crystal; system; method; remark; result
polar orthorhombic (Pca21) HfO2 with Eu on 12.5% of the cation sites and compensating vacancies on 3.12% of the O sites; stress-free, one Hf28Eu4O62 SQS, homogeneous ferroelectric reversal, oxygen shifting across the cation planes via the Pbcm phase; r2SCAN+rVV10; 4f levels left out; "volume per cation site (at the transition state) 33.59 Å³; theoretical band gap (at the transition state) 3.75 eV"
o-ZrO2 (Pca2₁, polar) with 3.12% of O sites vacant and uncompensated; lattice-matched to the (001) plane of the polar phase at -2% biaxial strain, in its own lowest-energy orientation, Zr32O62 supercell; r2SCAN+rVV10; -; "volume per cation site 33.83 Å³; mean in-plane stress (positive if tensile) 0.1 GPa"
Ca-Hf co-doped wurtzite Al0.67Sc0.33N with 4.17% Ca and 4.17% Hf on the cation sites; 0 GPa, Al28Sc16Hf2Ca2N48 quasirandom supercell, single configuration; r2SCAN+rVV10; -; "volume per cation site 23.86 Å³; c/a ratio 1.513; mean internal parameter u 0.3985"
aluminum and tantalum co-doped tetragonal-phase Hf0.5Zr0.5O2 (P42/nmc), at 6.25% and 6.25% of cation sites, respectively; εxx = εyy = 0% referred to the polar phase's (001) plane, this phase's own lowest-energy orientation, one SQS realization, Hf14Zr14Al2Ta2O64; r2SCAN+rVV10; the tetragonal cell is distorted, and is tetragonal only on average; "volume per cation site 33.12 Å³; mean in-plane stress (positive if tensile) -1.6 GPa"